Simulation summary

According to HSE06 hybrid DFT, Ga2AlAsSb2 (space group I-4m2) has a heat of formation of 0.03 eV atom⁻¹. At the r2SCAN meta-GGA level, ordered K0.5Na1.5CuAs (space group Pm) (remark: doubtful) shows a directional harmonic mean hole mass ⟨1/mh*⟩⁻¹ of 1.063 mₑ. According to PBEsol+DMFT, Re2CoGa (space group F-43m) (on the lattice of Mn2CoGa) has a maximum dynamically screened moment of a d shell in the paramagnetic state of 0.740 Bohr magnetons, a largest unscreened (instantaneous) d-shell local moment of 1.537 Bohr magnetons and a mass enhancement m*/m of 1.870. At the DFT (PBEsol) level, Sr2CaGaN3 (space group P4/mmm) (+3.6% shear strain between [110] and [001]) (remark: without LO-TO splitting) shows a highest optical phonon frequency at Γ of 807 cm^-1. At the DFT (PBEsol) level, Zr5Si (space group Cmmm) shows a volume of 20.2 Å³ per atom. At the r2SCAN meta-GGA level, Pd2CuIn (space group I4/mmm) shows a lattice parameter a of 4.092 angstrom, a cell length c of 7.272 angstrom, a D_calc of 10.67 g/cm^3, a mean nearest-neighbour distance of 2.737 angstrom and a mean nearest-neighbour (NN) distance of indium for a coordination number of 12 of 2.789 angstrom. According to DFT-LDA, 33R-carborundum ((0001) biaxial strain, ε∥ = +3%, ε⊥ = 0) has a calculated band-gap energy of 1.87 eV. When unstrained SiC (33R, R3m) is measured, the band gap is 3.0 eV. According to r2SCAN meta-GGA, rock-salt magnesium monosulfide (space group Fm-3m) has an orientation-averaged phonon thermal conductivity at 300 K of 17.64 W/mK and a directionally averaged lattice thermal conductivity at 300 K without isotope scattering of 18.65 W/mK.